1. TaMoCo4Al2 (P4/mmm), -1.5% biaxial strain in the (001) plane: PBEsol+DMFT largest long-lived d-shell local moment in the paramagnetic state 0.542 Bohr magnetons, largest unscreened (instantaneous) d-shell local moment 1.761 Bohr magnetons, quasiparticle mass renormalisation 1.904
2. LiB3S5 (P1): PET-OMat-S (machine-learned potential) V/N 18.7 Å3/atom